{"compound": "monoclinic Ca6AuMg (100) surface", "space_group": "C2/m", "system": "11.8-Å-thick slab", "method": "PET-OMAD-S (machine-learned potential)", "surface energy [J/m²]": 0.32}
{"compound": "tetragonal TaCo2Al (110) surface", "space_group": "P4/mmm", "system": "7.9-Å-thick slab", "method": "PET-OMAD-S (machine-learned potential)", "surface energy [J/m²]": 2.45}